Calculations on orthorhombic InTi3Hf2 (space group Pmc21, no. 26) with r2SCAN meta-GGA yield a formation energy of -0.05 eV/atom.
Calculations on rhombohedral TiMn3Se6 (space group R3, no. 146) with r2SCAN meta-GGA yield a shear modulus of 25.0 GPa, a Young's modulus of 67.0 GPa, a Poisson ratio of 0.34, a density of 5.34 g/cm³, a hydrostatic bulk modulus of 69.2 GPa and a universal anisotropy index of 0.08.
Calculations on antiperovskite Pr3InN (space group Pm-3m) with r2SCAN+rVV10 yield a nearest neighbours (Pr–N) of 2.53 Å and a nearest neighbours (Pr–In) of 3.58 Å.
Calculations on cubic CmPd3 (space group Pm-3m, no. 221) with r2SCAN meta-GGA yield a theoretical band gap with spin-orbit coupling of 0.00 eV.
With r2SCAN+rVV10, we obtain for tetragonal La4Ba2Sb3O2 (space group I4/mmm, no. 139) a mean Bader charge (Ba) of 1.30 e, a mean Bader charge (La) of 1.45 e, a mean Bader charge (Sb) of -1.84 e and a mean Bader charge (O) of -1.43 e.
With r2SCAN meta-GGA, we obtain for orthorhombic MnMo2B2 (space group Immm, no. 71) a log moment slope with log volume of 3.00 and a hydrostatic bulk modulus of 259 GPa.
Calculations on monoclinic Sc6C2OS3 (space group C2/m, no. 12) with r2SCAN meta-GGA yield a states at the Fermi level per eV per atom of its element (Sc 3d) of 0.53, a states at the Fermi level per eV per atom of its element (C 2p) of 0.059, a states at the Fermi level per eV per atom of its element (O 2p) of 0.037 and a states at the Fermi level per eV per atom of its element (S 3p) of 0.056.
With r2SCAN meta-GGA, we obtain for monoclinic Ca4Ni3C3N2 (space group C2/m, no. 12) an elastic constant (C46) of -1.2 GPa.
Calculations on orthorhombic CdC10N2H8I2 (space group Cmmm, no. 65) with r2SCAN+rVV10 shifted to the HSE06 gap yield a refractive index at long wavelengths of 1.91, an electronic permittivity of 3.65, a refractive index at 589 nm of 1.99, a birefringence at long wavelengths of 0.266, a birefringence at 589 nm of 0.317 and an onset of direct absorption at 1 per μm of 3.07 eV.
With r2SCAN+U+rVV10, we obtain for CsMnSeBr6 (space group P1) a mean Bader charge (Cs) of 0.86 e, a mean Bader charge (Mn) of 1.30 e, a mean Bader charge (Se) of 0.65 e and a mean Bader charge (Br) of -0.47 e.
Calculations on PdRuCl6 (space group C2/m) with HSE06 hybrid DFT yield a theoretical band gap of 1.85 eV.
Calculations on RbTlSiSe2S (space group C2/m) with r2SCAN+rVV10 yield an electrons per atom (filled shells, Rb 4p) of 6.0, a band centre from the valence band top (filled shells, Rb 4p) of -10.51 eV, an electrons per atom (filled shells, Tl 6s) of 1.9, a band centre from the valence band top (filled shells, Tl 6s) of -4.04 eV, an electrons per atom (filled shells, Tl 6p) of 1.0 and an electrons per atom (filled shells, Si 3p) of 2.2.
Calculations on orthorhombic Zn13Fe3 (space group Amm2, no. 38) with r2SCAN meta-GGA yield a nearest neighbours (Fe–Fe) of 2.48 Å, a nearest neighbours (Fe–Zn) of 2.57 Å and a nearest neighbours (Zn–Zn) of 2.60 Å.
Calculations on rhombohedral Hf4C3 (space group R-3m, no. 166) with r2SCAN meta-GGA yield a plasma frequency of 3.12 eV, a rms Fermi velocity of 3.77 ×10⁵ m/s, a resistivity times mean free path of 21.2 ×10⁻¹⁶ Ω m², a lowest plasma frequency of 2.41 eV, a highest plasma frequency of 3.42 eV and a resistivity times mean free path along best axis of 17.5 ×10⁻¹⁶ Ω m².
With r2SCAN meta-GGA, we obtain for NaBiCdO4 (space group Imma) an electron mass (along a) of 0.37 m_e, an electron mass (along c) of 0.41 m_e and an electron mass (along b) of 0.49 m_e.
Calculations on monoclinic C6H16MgO8 (space group P21/c, no. 14) with r2SCAN+rVV10 yield an electron mass (at 17° from the normal to the ab plane) of 3.3 m_e, an electron mass (along b) of 4.7 m_e and an electron mass (at 17° from a) of 13 m_e.
With r2SCAN+rVV10, we obtain for monoclinic RuAg2Br4F2 (space group C2/m, no. 12) a largest spin moment within a sphere of 1.08 μB.
With r2SCAN meta-GGA, we obtain for orthorhombic CuPd6Se2 (space group Fmmm, no. 69) a field gradient Vzz (Cu) of -2.50 ×10²¹ V/m², a field gradient's asymmetry (Cu) of 0.14, a quadrupole coupling size (Cu) of 13.3 MHz, a highest NQR line (Cu) of 6.66 MHz, a field gradient Vzz (Se) of -3.19 ×10²¹ V/m² and a field gradient's asymmetry (Se) of 0.69.
Calculations on CaRh4As2 (space group P42/mnm) with r2SCAN meta-GGA (remark: metallic, and in good metals electrons carry most of the heat) yield a bulk over shear modulus of 2.81, a longitudinal sound speed of 5.36 km/s, a transverse sound speed of 2.63 km/s, a mean sound speed of 2.95 km/s, a Debye temperature of 347 K and a minimum lattice thermal conductivity of 0.92 W/(m K).
Calculations on Cs2SrU2O7 (space group I4/mmm) with r2SCAN+U shifted to the HSE06 gap yield a refractive index at long wavelengths of 1.93, an electronic permittivity of 3.71, a refractive index at 589 nm of 1.97, a birefringence at long wavelengths of 0.069, a birefringence at 589 nm of 0.070 and a Abbe number of 34.
Calculations on orthorhombic SnAuNi2 (space group Pmmn, no. 59) with r2SCAN meta-GGA yield a plasma frequency of 6.01 eV, a rms Fermi velocity of 6.25 ×10⁵ m/s, a resistivity times mean free path of 8.80 ×10⁻¹⁶ Ω m², a lowest plasma frequency of 5.63 eV, a highest plasma frequency of 6.33 eV and a resistivity times mean free path along best axis of 8.06 ×10⁻¹⁶ Ω m².
Calculations on tetragonal Ni9FeTi2 (space group P4/mmm, no. 123) with r2SCAN meta-GGA yield a states at the Fermi level of 0.35 per eV per atom.
Calculations on LuFeTeO6 (space group P-31c) with r2SCAN+U shifted to the HSE06 gap yield an onset of direct absorption at 1 per μm of 3.94 eV, a theoretical onset above band gap of 0.05 eV, an onset of direct absorption at 10 per μm of 4.52 eV, a direct absorption at 589 nm of 0.00 per μm and an efficiency of an ideal solar cell 0.5 μm thick by direct absorption of 0.1 %.
Calculations on Zn2Fe3CrO8 (space group R-3m) with HSE06 hybrid DFT yield a theoretical band gap of 2.87 eV.
Calculations on rhombohedral NiBiO3 (space group R3, no. 146) with r2SCAN+U yield a mean Bader basin volume (Bi) of 16.7 Å³, a mean Bader basin volume (Ni) of 7.6 Å³ and a mean Bader basin volume (O) of 11.2 Å³.
Calculations on trigonal Y3Sb2Te (space group P-3m1, no. 164) with r2SCAN+rVV10 yield a formation energy of -1.50 eV/atom.
With r2SCAN meta-GGA, we obtain for monoclinic HgAg2SiSeS3 (space group Cm, no. 8) a band centre from the valence band top (filled shells, Se 4p) of -2.84 eV, an electrons per atom (filled shells, S 3p) of 4.8 and a band centre from the valence band top (filled shells, S 3p) of -3.34 eV.
Calculations on monoclinic NpCu2Li2Se4 (space group C2/m, no. 12) with r2SCAN shifted to the HSE06 gap yield a refractive index at 589 nm (nearly perpendicular to the ab plane) of 2.95, a refractive index at 589 nm (along b) of 3.17 and a refractive index at 589 nm (at 4° from a) of 3.79.
Calculations on cubic FeMn2V (space group F-43m, no. 216) with r2SCAN meta-GGA yield a log moment slope with log volume of 0.97 and a hydrostatic bulk modulus of 79.6 GPa.
Calculations on Y2Pt2In (space group P4/mbm) with r2SCAN meta-GGA yield a colour CIELAB (L*) of 77, a colour CIELAB (a*) of 0.00, a colour CIELAB (b*) of 4 and a colour CIELAB (C*) of 4.
With r2SCAN meta-GGA, we obtain for monoclinic ZnAuSb2 (space group Cm, no. 8) a theoretical band gap of 0.00 eV.
Calculations on Li8P2S (space group Immm) with r2SCAN meta-GGA yield a hole mass (along a) of 0.30 m_e, a hole mass (along b) of 1.1 m_e and a hole mass (along c) of 14 m_e.